Calculated properties

ordered In0.5Al0.5N (space group P3m1), at 6 GPa by MN15 → calculated E_g (direct) 3.861 eV; vs experiment: In0.5Al0.5N (alloy, wurtzite, P63mc): optical gap = 2.56 eV (film, sputtered on sapphire, degenerate n-type 10^20-10^21 cm-3, Burstein-Moss shifted)